DFT results

- Ga2La3 (space group C2/c): DFT (r2SCAN) log moment slope with log volume 1.60, hydrostatic bulk modulus 48.6 GPa